Simulation summary

Compound & Symmetry & Case & Method & Density of states within about 0.4 eV of the Fermi level [states/eV per atom] \\
\hline
Sn$_{3}$MoS$_{8}$ & Pm & - & DFT (LDA) & 0.256 \\
TiHf$_{2}$ZrSe$_{8}$ & C222 & - & DFT-PBEsol & 0.230 \\
GaIn2As3 & Cmcm & at 6 GPa & DFT (LDA) & 0.487 \\
WTaN$_{2}$ & P$\bar{6}$ & - & rev-vdW-DF2 & 0.471 \\